Simulation summary

a-InGaZnO4 (cooling rate 270 K/ps), Zn atom (neighbours O at 1.86, 1.87 and 1.89 Å; nearest metal Ga at 2.75 Å; 2.62 Å from the defect) at an O vacancy (charge +2; the missing O was bonded to 1 In and 2 Zn; nearest metals Zn at 2.6 Å, Zn at 2.7 Å, In at 3.1 Å, Zn at 3.5 Å and Ga at 3.6 Å) / r²SCAN (remark: not checked against measurements; a learned potential made the glass; includes a lasting rearrangement of the glass; without the cell's charged background, about 0.2 eV higher per unit of positive charge; with the core hole its sign may differ) / initial-state Zn 1s core-level binding energy shift relative to the Zn average in the defect-free film: 0.74 eV / Zn 1s binding energy shift in the initial-state approximation, relative to the same atom without the defect: 1.19 eV